Calculated properties

According to PBEsol, SrMg2Y (Fm-3m, cubic) (remark: without LO-TO splitting) has a top optical phonon of 198 cm⁻¹.
According to HSE12s, CoW (Pm-3m, cubic) (in the CoFe lattice) (remark: without LO-TO splitting) has a top optical phonon of 308 cm⁻¹.